First-principles data

formula & case & functional & remark & result \\
\hline
transition state for diffusion of F into the Mo/Si-terminated tetragonal MoSi2(110) surface & the most weakly bound atom of an adsorbed layer of 9.3 F atoms/nm² (5 per cell), with the others left on the surface, between its most stable site on the surface and that 2.15 to 4.3 Å deep & rev-vdW-DF2 & the saddle leads to a state with another adatom moved & height of the fluorine atom over the uppermost atoms of the pristine surface -2.86 Å; F–Si NN distance 1.79 Å; F–Mo NN distance 2.15 Å; r(F···F) to the closest other F in the layer 5.00 Å; Bader net atomic charge Q(F) -0.93 e \\
interstitial F in the Ru(0001) subsurface & F coverage 5.2 atoms/nm² (3 per cell), most weakly bound atom at its most stable site 2.15–4.3 Å below the surface, the rest staying adsorbed & rev-vdW-DF2 & metastable, as a structure with a displaced host atom lies lower & height of the fluorine atom over the uppermost atoms of the pristine surface -3.35 Å; F–Ru NN distance 2.04 Å; r(F···F) to the closest other F in the layer 6.94 Å; Bader net atomic charge Q(F) -0.72 e \\